First-principles data

[Meep, on r²SCAN+U with the gap of HSE06] delafossite CuCoO2 (No. 166): wire-grid extinction ratio at 248 nm = 49.3 dB, wire-grid transmittance at 248 nm = 40 %